Computed values

one-shot HSE06 on r2SCAN+rVV10 orbitals and geometries run on isolated slab with 8 metal-atom layers built from bulk ferroelectric Pca21 HfO2 in the (111) orientation, polar c axis, OH⁻ groups added to the positive face and H⁺ ions to the negative face, 1 of each per 45 Å² surface cell (remark: not checked against measurements; sensitive to the arrangement of H; the k-mesh can miss a band edge) finished: ionization potential (IP) on the positive-polarization side = 7.29 eV, ionisation energy at the polarisation's negative face = 6.59 eV, electron affinity (positive polarization face) = 1.77 eV, χ (P⁻ surface) = 1.07 eV, theoretical energy gap (counting any surface states) = 5.52 eV
r2SCAN+rVV10 run on isolated slab with 8 metal-atom layers built from bulk ferroelectric Pca21 ZrO2 in the (111) orientation, polar c axis, F⁻ adsorption on the positive face and F-for-O substitution on the negative face, 1 of each per 46 Å² surface cell (remark: the same calculation in HSE06 missed its lab check; the k-mesh can miss a band edge) finished: bulk-referenced ionization potential of the positively polarized surface = 7.41 eV, ionization energy from the bulk VBM at the negative polar surface = 7.12 eV
r2SCAN+rVV10 run on isolated slab with 8 metal-atom layers built from bulk ferroelectric Pca21 Hf0.5Zr0.5O2 in the (101) orientation, polar axis c, Hf and Zr in alternate planes, with 1 × (O replaced by N on the positive face and H⁺ added on the negative face) per 37 Å² cell (remark: not checked against measurements; sensitive to the arrangement of H; the k-mesh can miss a band edge) finished: ionization potential (IP) on the positive-polarization side = 6.13 eV, ionisation energy at the polarisation's negative face = 5.75 eV, electron affinity (positive polarization face) = 2.11 eV, χ (P⁻ surface) = 1.73 eV, theoretical energy gap (counting any surface states) = 4.03 eV